First-principles data

Ag2ScInS4 (I-4)
functional: DFT-r2SCAN
principal component of the electric field gradient at the scandium site: -0.82 ×10²¹ V/m²
asymmetry parameter η of the Sc EFG tensor: 0.00
Sc quadrupolar coupling magnitude: 4.35 MHz
highest NQR transition frequency for Sc: 0.933 MHz
principal component of the electric field gradient at the indium site: -1.09 ×10²¹ V/m²
asymmetry parameter η of the In EFG tensor: 0.00

Al5 Ga7 (C2/m)
functional: DFT-r2SCAN
400–700 nm absorption cross section per volume of a sphere in water in the small-particle limit: 1.4 μm²/μm³
700–1350 nm absorption cross section per volume of a sphere in water in the small-particle limit: 0.37 μm²/μm³